Computed values

Formula, Symmetry, Case, Functional, Cell volume per atom [Å³ per atom]
CaZrHf2O7, C2, -1% biaxial strain in the (001) plane, DFT-r2SCAN, 15
tetragonal Mg₂PbZnSe₄, I4̄2m, -, mBEEF, 28